DFT results

formula & space group & functional & lowest optical phonon at the zone centre (negative if imaginary) [cm⁻¹] \\
\hline
rhombohedral MoSTe & R3m & optB88-vdW & 153.9 \\
rhombohedral CdHgSSe & R3m & optB88-vdW & 19.26 \\